Simulation summary

Compound & Symmetry & Method & Result \\
\hline
hexagonal Ti$_4$ZnSiN$_2$ & P$\bar{6}$m2 & r²SCAN & unscreened free-electron (Drude) plasma energy 3.54 eV; minimum unscreened plasma energy over polarizations 1.70 eV; lowest bulk plasmon energy 15.94 eV; −ε$_1$/ε$_2$ at 633 nm 0.02; percentage of solar radiation absorbed by an opaque slab 42 %; T$_{vis}$ of a 10 nm film 26 % \\
tetragonal URuSb$_2$ & P4/nmm & r²SCAN & unscreened free-electron (Drude) plasma energy 2.94 eV; minimum unscreened plasma energy over polarizations 1.57 eV; −ε$_1$/ε$_2$ at 633 nm 0.10; percentage of solar radiation absorbed by an opaque slab 41 %; T$_{vis}$ of a 10 nm film 24 %; average interband contribution to Im(ε) in the 800–2500 nm range 47 \\